amorphous InGaZnO4 of low density (5.24 g/cm³), Zn atom (bonded to 4 O; 3.16 Å from the defect) at an O vacancy holding one H (charge -1; as H on metal; the missing O was bonded to 1 In, 1 Ga and 1 Zn; nearest metals Ga at 1.8 Å, Zn at 2.1 Å, In at 2.3 Å, Zn at 2.9 Å and Zn at 3.2 Å) | HSE06 on r2SCAN geometries (remark: such values missed their lab check; a learned potential made the glass; it may ionize in a larger cell; metals trap two of the electrons, and in HSE06 such forms are almost never as stable as charge +1) | nuclear quadrupole coupling constant C_Q of ⁶⁷Zn 20.8 MHz